First-principles data

[AK13] MgHgF4 in P4/mmm: median photon energy of the optical transitions = 13.19 eV
[AM05] potassium bismuth sulfide (KBiS2) in P-3m1, trigonal: median photon energy of the optical transitions = 3.861 eV